the reaction of HF with ScF2(H2O)–NHSc(OH)2(H2O) (model compound for ScN) that cleaves the Sc–N linkage in aqueous solution (with 3 extra explicit water molecules and 1 M etchant, route where the new group first attaches to the metal) was studied in r2SCAN-D4/SMD//B3LYP-D4 (remark: this method missed its lab check; includes the metal's uptake of water; the metal may hold too few waters; forms with a further bridge, which can be much lower, were left out), where its Gibbs free energy of association of the separated reactants into the reactant complex at 25 °C equals -96.2 kJ/mol, its G(TS1) − G(separated reactants) for Sc–F formation at 25 °C equals -76.6 kJ/mol, its Gibbs energy with respect to the infinitely separated reactants of the intermediate with the bond intact and a new group other than water coordinated to the metal at 25 °C equals -123.9 kJ/mol, its G_rel of transition state 2 (H transfer and Sc–N bond rupture, 25 °C, zero at the isolated reactants) equals -82.0 kJ/mol and its G_rel of the product complex (25 °C, reference: infinitely separated reactants) equals -185.3 kJ/mol.
Within optB88-vdW//rev-vdW-DF2, the SiH3N(CH3)2* → N(CH3)2* + SiH3* step on a mixed Co/Si-terminated CoSi(100) slab carrying 3.4 co-adsorbed CH2CHCH2 per nm² (simulation cell of 1.17 nm² in the surface plane) (remark: the same calculation in rev-vdW-DF2 missed its lab check on clean surfaces' barriers; the layer rearranges into a higher form than its reference, and a lower one may exist; only an estimate, as no saddle converged) is found to have an ETS − E(gas-phase reactant) of 0.68 eV and a transition-state energy relative to that on the clean surface, both referenced to the gas phase of 1.62 eV.
A C atom (bonded to H and 2 C, and to Ir of the surface) of intact adsorbed (1,5-cyclooctadiene)(ethylcyclopentadienyl)iridium on bare Ir(111) surface (surface coverage 0.63 nm⁻²) was studied in RPBE ΔSCF on r2SCAN+rVV10 geometries (remark: its lab check passed, but had no case like this; partly dissociated, with a bond stretched by over 18%), where its EB(C 1s) (EF = 0, calibrated to one experimental line) equals 283.70 eV.
Within CCSD(T)//ωB97X-D3(BJ), the gas-phase dissociation SiMe3(OiPr) → SiMe2(OiPr) + CH3 (remark: not checked against measurements) is found to have a D_0 of 3.98 eV.
Within r2SCAN+rVV10, HfO2:Ba,Ta (6.25 and 12.5 cat%, respectively) in the monoclinic P21/c phase (0 GPa, Hf26Ta4Ba2O64 quasirandom supercell, single configuration) is found to have a Ta effective coordination number of 6.0, a mean bond distance of Ta to its bonded neighbours of 2.012 Å, a Hf effective coordination number of 6.3, a mean bond distance of Hf to its bonded neighbours of 2.116 Å, a Ba effective coordination number of 7.1 and a mean bond distance of Ba to its bonded neighbours of 2.518 Å.
a superlattice built from repeated rutile TiO2/HfO2 (101) bilayers (alternating 3 and 1 cation planes, relaxed to zero stress, space group P21/c, ideal rutile axes, single-domain response at constant strain and 0 K) was studied in r2SCAN+rVV10 with PBEsol's Born charges and ε∞ (remark: this method missed its lab check; the rutile cell can't hold a distortion that may lower it; functionals disagree on whether it's polar; undoped rutile TiO2 comes out much too soft), where its directionally averaged static relative permittivity εr equals 284, its static permittivity ε⊥ perpendicular to the layers equals 99.4, its zero-frequency relative permittivity along a equals 197, its b-axis static dielectric constant equals 465 and its static permittivity parallel to the c axis equals 189.
the PtI2 adsorbate on Pt(111) was studied in detailed balance with unit sticking on rev-vdW-DF2 (remark: this method missed its lab check on binding energies), where its desorption rate constant at 200 °C, log10(k/s⁻¹) equals -29.0, its desorption rate constant at 300 °C, log10(k/s⁻¹) equals -21.0 and its desorption rate constant at 400 °C, log10(k/s⁻¹) equals -15.3.
Within r²SCAN, a Ga atom (bonded to 5 O; to 4 O without the defect; 3.46 Å from the defect) at an O vacancy holding one H (charge -1; as H on metal; the missing O was bonded to 4 Zn; nearest metals Zn at 1.8 Å, Zn at 1.9 Å, Zn at 2.1 Å, Zn at 2.1 Å and Ga at 3.5 Å) in a-InGaZnO (In:Ga:Zn = 5:1:6) (remark: such values missed their lab check; a learned potential made the glass; it may ionize in a larger cell; metals trap two of the electrons, and in HSE06 such forms are almost never as stable as charge +1) is found to have a nuclear quadrupole coupling constant C_Q of ⁷¹Ga of -11.5 MHz and an asymmetry ηQ of the quadrupole coupling tensor of 0.56.
an As atom on the Si site of a Si dangling bond backed by three N, near the interface of Si3N4 on the polar faces of Al0.25Ga0.75N (1.0 Å inside the a-Si3N4 layer, measured from interface 2 with the N-face (000-1) of Al0.25Ga0.75N) was studied in HSE (remark: one site in one model), where its net spin polarization N↑ − N↓ in charge state 0 equals 0.00 Bohr magnetons, its closest-neighbor bond length of the As atom, to N, charge state 0 equals 1.895 Å and its IAO-based partial atomic charge on As at total charge 0 equals 1.01 e.
An O atom (bonded to 1 In and 2 Ga; 3.83 Å from the defect) at an O vacancy holding two H (charge 0; as two H on metals; the missing O was bonded to 3 Ga; nearest metals Ga at 2.0 Å, Ga at 2.1 Å, Ga at 2.5 Å, Ga at 3.4 Å and In at 3.5 Å) in amorphous indium-gallium oxide (1:5 In:Ga) was studied in HSE06 on r2SCAN geometries (remark: such values missed their lab check; a learned potential made the glass), where its C_Q (e²qQ/h) of ¹⁷O equals 5.07 MHz.
non-polar orthorhombic (Pbcn) HfO2 with N on 3.12% of the anion sites and H on 3.12% of the anion sites (Hf32O60N2H2 supercell, cell shape and volume relaxed to zero stress) was studied in r2SCAN+rVV10, where its V/N_cation equals 36.47 Å^3.
Ni at an interstitial site (Ni_i) in alpha-Al2O3 [R-3c, No. 167] (charge +1, spin 1/2, about Ci symmetry, nucleus: Al with 6 O at 1.83 to 1.99 Å, 3.7 Å from the atom with the most spin, mean of 2 alike) was studied in HSE (remark: the isotropic part lacks core polarization), where its principal ²⁷Al hyperfine coupling of smallest magnitude equals -0.65 MHz, its principal ²⁷Al hyperfine coupling of second-largest magnitude equals -1.66 MHz and its largest-magnitude principal component of A(²⁷Al) equals -1.73 MHz.
O vacancy decorated with 2 F atoms near the amorphous HfO2/amorphous In2O3 interface (a-In2O3 side of interface 1, d = 0.6 Å) was studied in HSE (remark: one site in one model; a lower state of another sort isn't counted; a lower structure may be missing; not checked against measurements), where its E_bind (>0 if bound) with respect to 2 separate F_i at 5.8 Å inside a-In2O3, EF at the a-In2O3 valence-band maximum equals 3.80 eV and its Eb (positive = bound) vs. 2 isolated interstitial F atoms 5.8 Å into a-In2O3, EF at midgap of a-In2O3 equals 1.98 eV.
O on P's site next to O on P's site in zinc-blende InP [F-43m] (charge 0, atom: O with 4 In at 2.20 to 2.70 Å, part of the defect) was studied in r2SCAN ΔSCF (remark: such values missed their lab check; one k-point can split like atoms by about 0.3 eV), where its O 1s binding energy minus that of oxygen substituting for phosphorus in charge state +1 equals -0.81 eV, its initial-state component of the O 1s XPS chemical shift, referenced to oxygen substituting for phosphorus in the +1 charge state equals -0.94 eV and its core-hole screening contribution to the O 1s binding-energy shift with respect to substitutional O_P with charge +1 equals 0.13 eV.
Within transition-state theory on HSE06-D3(BJ)//r2SCAN+rVV10, the etch step (*O)3Si(OH) + H2O(g) → (*O)2Si(OH)2 + *OH (H2O breaking the Si-O back bond) on amorphous SiO2 with 1.4 free OH per nm² (at the Si that starts bonded to O at 1.62, O at 1.63, O at 1.65 and O at 1.66 Å, whose 1.66 Å bond breaks, 1.45 nm² cell) (remark: r2SCAN+rVV10 missed its lab check on barriers; one patch of a glass that a learned potential made; one site of one small amorphous model; the surface is metastable, as it has a lower form) is found to have a base-10 logarithm of the reaction rate in s⁻¹ per unoccupied site, starting from the gaseous reactant at 1 Torr and 250 °C of 1.7, a base-10 logarithm of the reaction rate in s⁻¹ per unoccupied site, starting from the gaseous reactant at 1 Torr and 600 °C of 1.8, a log10 of the rate constant in s⁻¹ for passage from the adsorbed state through the TS at 25 °C of 1.2, a log10 of the rate constant in s⁻¹ for passage from the adsorbed state through the TS at 250 °C of 5.8 and a log10 of the rate constant in s⁻¹ for passage from the adsorbed state through the TS at 600 °C of 8.3.
Mg on Si's site next to Ti on Si's site in 4H-SiC [P63mc] (on the quasi-cubic site of Si and the quasi-cubic site of Si, net spin 1 μB at charge -1 and 0 μB at charge -2) was studied in HISS (remark: such values missed their lab check), where its PL FWHM (0 K, electron capture, initial charge -1) equals 0.47 eV and its 0 K emission peak width (FWHM) for capture of a VBM hole by the -2 charge state equals 0.42 eV.
Si–N bond cleavage in the silicon oxynitride cluster model Si(OSiH3)(NH2)2-NHSiH3 by H2PO4⁻ in aqueous solution (3 extra explicit H2O, [etchant] = 1 M, associative pathway) was studied in ωB97M-V/SMD//B3LYP-D4 (remark: this method missed its lab check), where its Gibbs free energy of association of the separated reactants into the reactant complex at 25 °C equals 16.2 kJ/mol, its G(TS1) − G(separated reactants) for Si–O formation at 25 °C equals 33.0 kJ/mol, its Gibbs free energy at 25 °C of adduct intermediate Int1 referenced to the infinitely separated reactants equals -21.7 kJ/mol, its free energy of the hydrogen-transfer transition state TS2 with respect to the isolated reactants at 25 °C equals 5.0 kJ/mol, its ΔG of the second intermediate vs. separated reactants (adduct, 25 °C) equals -7.2 kJ/mol and its ΔG(separated reactants → Si-N cleavage TS3) at 25 °C equals 9.1 kJ/mol.
a shorted capacitor of polar (Pca21) Hf0.5Zr0.5O2 (001) between Ti-ended TiN(111) electrodes (8 cation planes thick, ordered alloy, rock-salt TiN strained to fit the film, abrupt single-domain model, polarization counted from cubic fluorite, with 1/2 H added for each outermost cation at its top interface, at the top electrode) was studied in LDA on r2SCAN+rVV10 geometries (remark: the same calculation in r2SCAN+rVV10 missed its lab check; includes any change in the interface's bonding), where its switching-induced shift of the electron injection barrier (P away from minus toward the electrode) equals -0.40 eV.
W [Pm-3n, No. 223] (A15 crystal, shear plane (001), shear direction [010], cell otherwise free to relax) was studied in GGA-PBEsol (remark: the same calculation in r2SCAN missed its lab check), where its theoretical shear strength at the first true-stress peak equals 22.9 GPa.
Within RPBE, Mn diffusion along the Σ5 (310)[001] symmetric tilt grain boundary in fcc Rh (remark: the same calculation in r2SCAN missed its lab check) is found to have an E(substitutional Mn) − E(most stable Mn state there) of 0.00 eV, an energy of the Mn_Rh–V_Rh pair relative to the most stable Mn state there of 1.19 eV and a relative energy of the Mn interstitial or interstitialcy, referenced to the most stable Mn state there of 0.59 eV.
Within HSE06 ΔSCF on r2SCAN geometries, Ge on La's site next to Ge on La's site in hexagonal La2O3 [P-3m1] (charge -2, on the O site with 4 La at 2.37 to 2.45 Å, atom: Ge with 3 O at 1.93 to 1.95 Å, part of the defect) (remark: such values missed their lab check) is found to have a Ge 2p binding energy minus that of germanium substituting for lanthanum in charge state +1 of -1.38 eV.
The reaction SiH2Cl* → SiHCl* + H* (decomposition of an adsorbed fragment; the group's H moves to a surface Ge atom that is bonded to its site, and its Si atom bonds to a surface Ge atom that is bonded to its site) at neighbouring atoms of two dimers in one row (Ge-SiH2Cl and Ge-Cl) on otherwise clean Ge(001)-(2×1) surface (2.56 nm² slab cell) was studied in transition-state theory on RPBE//r2SCAN+rVV10 (remark: r2SCAN+rVV10 missed its lab check on barriers; a state with two lone dangling bonds may have a lower, spin-polarized form; the reference surface relaxed to a lower form), where its log10 k (k in s⁻¹) at 300 °C equals 6.1, its log10 k (k in s⁻¹) at 400 °C equals 7.1 and its log10 k (k in s⁻¹) at 500 °C equals 7.8.
Within LAK on r2SCAN geometries, a Zn atom (bonded to 5 O at 2.01 to 2.22 Å) in amorphous indium-zinc oxide (1:2 In:Zn) (pristine structure from quench run 5) (remark: such values missed their lab check; a learned potential made the glass) is found to have a ⁶⁷Zn NQCC (C_Q) of 24.8 MHz.
Within LDA on r2SCAN+rVV10 geometries, a shorted capacitor of polar (Pca21) Hf0.5Zr0.5O2 (111) between Pt(111) electrodes (6 cation planes thick, ordered alloy, fcc Pt strained to fit the film, abrupt single-domain model, polarization counted from cubic fluorite, with 1/2 N added for each outermost cation at its top interface, polarized away from the top interface) (remark: not checked against measurements; an electrode reconstructed) is found to have a normal component of the electric field within the film (negative if directed against the polarisation) of -2.7 MV/cm.